{"compound": "fluorinated monoclinic HfO2(-111), with 18.3 F per nm²", "system": "surface F atom (bonded to 2 Hf; 0.3 Å below the adsorbate-free surface's top heavy atom; one of 2 alike) beside intact adsorbed Si(OEt)4, coverage 0.76 per nm²", "method": "r2SCAN+rVV10", "remark": "the surface is metastable, as it has a lower form; a bond of the surface opens", "minimum F–Hf bond length [Å]": 2.09, "largest bond length d(F–Hf) [Å]": 2.17}